Simulation summary

r²SCAN gives La3Ni4Si2 [C2/m, monoclinic] a unit-cell edge length a of 11.32 angstrom, a b of 4.049 angstrom, a lattice parameter c of 8.338 angstrom, a crystal density of 6.645 g/cm3, a mean nearest-neighbor separation of 2.527 angstrom and a ∠(a, c) of the conventional cell of 112.2 deg.
r²SCAN gives Nb substituting for Ru (site 1 of 2) in 9R-BaRuO3 [R-3m] (1 in 6) a unit-cell edge length a of 5.802 angstrom, a lattice parameter c of 21.47 angstrom, an average distance from the dopant site to its 6 nearest neighbors of 2.011 angstrom and a volumetric strain based on volume per atom of 1.391 %.